## Cu₄O₃(O₂) in C2/c
r2SCANh results
band gap by r2SCANh: 2.00 eV
excess of the least direct gap over the band gap by r2SCANh: 0.11 eV

## Ni₃Fe₅AlCr₃O₁₅N in Cm
r2SCANh results
band gap by r2SCANh: 1.50 eV
excess of the least direct gap over the band gap by r2SCANh: 0.13 eV

## Fe₉O₁₄ in P1̄
r2SCANh results
band gap by r2SCANh: 1.08 eV
excess of the least direct gap over the band gap by r2SCANh: 0.04 eV

## Ba2CrRuO6 in P-6m2
r2SCANh results
band gap by r2SCANh: 1.58 eV
excess of the least direct gap over the band gap by r2SCANh: 0.01 eV